crystal  symmetry  system  functional  result  observed
Bi3TeBr7  P3  -  HSE06+D3  theoretical E_gap 1.97 eV  -
Be4VC3  #166  -  DFT-r2SCAN  volume per atom 7.3 Å³ per atom  -
HfCa2O4  #55  -  DFT-r2SCAN  E_f -3.53 eV atom⁻¹  -
Sc2CS  P63/mmc  -  DFT-r2SCAN  E_f -1.54 eV atom⁻¹  -
sulvanite-type NbCu3S4  -  temperature: 300, bands: hse06, carriers: electrons, doping: 19  r2SCAN's bands fitted to HSE06's (with spin-orbit coupling)  electronic band gap used (HSE06 hybrid functional, spin-orbit effects included) 2.65 eV  -
GaYI  #164  -  DFT-r2SCAN  spectral width of the hyperbolic region 0.00 eV; CIELAB chroma 11; lightness index L* 71; colour coordinate a* 2; CIE b* 10; solar absorption efficiency of a flat surface 62 %  -
Cu2CsICl2  #11  -  r2SCAN, of the electrons alone, at long wavelengths  linear birefringence 0.093; index of refraction (n) 1.902  -
Y2O2Se  #139  -  DFT-r2SCAN  theoretical density 5.44 g/cm³; formation energy with respect to competing phases 45 meV atom⁻¹; crystal binding energy relative to isolated atoms 6.67 eV atom⁻¹  -
In4Pd3  #123  -  DFT-PBEsol  theoretical density 9.74 g/cm³; total DOS at the Fermi energy 0.38 per eV per atom  -
MgBi2Te4  #166  -  DFT-HSE06  theoretical E_gap 1.36 eV  -
Sn4AuK3  #59  -  DFT-r2SCAN  magnetic moment per atom 0.00 μ_B/atom  -
PI3  #173  -  r2SCAN+rVV10  volume per atom 39.5 Å³ per atom  -
GaCr2Lu  #225  -  r2SCAN+rVV10  E_f -0.21 eV atom⁻¹  -
Sc2SrBa2O6  #139  -  r2SCAN, of the electrons alone, at long wavelengths  index of refraction (n) 1.988; linear birefringence 0.019  -
Y2PI2  P-3m1  -  DFT-r2SCAN  bulk resistivity at room temperature 36.8 uOhm cm  -
SrS3  Aea2  -  DFT-r2SCAN  theoretical E_gap 1.31 eV  -
HfSrN2  #129  -  DFT-HSE06  volume per atom 16.7 Å³ per atom  -
Zr3GeO8  #121  -  DFT-r2SCAN  direction-averaged phonon thermal conductivity of the isotopically pure crystal at 300 K from the Boltzmann transport equation with r2SCAN 4.51 W/m·K; 4-phonon to total scattering rate ratio for heat-carrying modes (phonon BTE, r2SCAN, 300 K) 9 %  -
InTlRb2Br6  #225  -  r2SCAN+rVV10, averaged at 300 K  mean hole effective mass mh* 0.58 m₀  -
3R-InSe  -  start: r²SCAN  GW (G0W0 from r2SCAN)  theoretical E_gap 1.44 eV  band gap = 1.32 eV (rhombohedral, indirect)
InKS2  #166  temperature: 300  Boltzmann equation in PET-MAD (on a structure that the potential relaxed and DFT didn't)  thermal-conductivity-weighted median phonon mean free path at 300 K from the BTE with a machine-learning interatomic potential 12.2 nm  -
Li2BC  R3m  -  r2SCAN+rVV10, for the best-conducting or the mean polarisation  photon energy at which the imaginary part of the interband dielectric function reaches 1 (highest-conductivity polarization or polarization average) 2.94 eV; Epl of the lowest plasmon mode (best-conducting or average polarization) 2.57 eV  -
LiTe2Cl3  #12  -  DFT-HSE06  theoretical direct band gap 1.38 eV  -
Mg8Ca13Te7O42  #8  -  DFT-HSE06  theoretical E_gap 4.89 eV  -